Simulation summary

## CoCs₅O₂Se (space group P4/mmm)
r²SCAN results
calculated energy band gap: 0.54 eV

## C₁₂H₄F₄Cl₂O₂ (space group P-1)
HSE06+D3(BJ) results
calculated energy band gap: 2.35 eV

## Mo₈V (space group I4/mmm)
r²SCAN results
calculated energy band gap: 0.00 eV

## HRhS₂ (space group Pmn2₁), biaxially strained by +1.6% in the (010) plane
HSE06+D3 results
calculated energy band gap: 1.42 eV